[HSE06@PBE] trigonal MgCdS2 (P3m1, no. 156), +4.5% axial strain in the [11-20] direction: computed band gap = 2.71 eV
[PET-MAD-S 1.6 (machine-learned potential)] tetragonal InAlSb2 (P-4m2, no. 115), strained +3% in shear between [001] and [110]: energy relative to the unstrained cell = 2.532 meV/atom, shear stress = 0.863 GPa
[PBE] monoclinic SnSi2O6 (C2, no. 5): volume = 14.9 Å³ per atom
[PBEsol] trigonal AuInSn2 (P-3m1, no. 164): density of states within about 0.2 eV of the Fermi level = 0.357 states/eV per atom, mean Fermi velocity = 9.271 10⁵ m/s
[PET-MAD-S 1.6 (machine-learned potential)] orthorhombic ReMoO6 (Cmmm, no. 65): lowest optical phonon at the zone centre (negative if imaginary) = -95.50 cm⁻¹
[r2SCAN] monoclinic BaSrHfZrO6 (P2/m, no. 10), under 6 GPa: electron effective mass = 0.52 electron masses
[GFN1-xTB (tight binding)] TaSi5C6 (P3m1): lowest optical phonon at the zone centre (negative if imaginary) = 49.03 cm⁻¹
[PBE+D3] monoclinic Ga2InAs2Sb (Cm, no. 8): volume = 27.3 Å³ per atom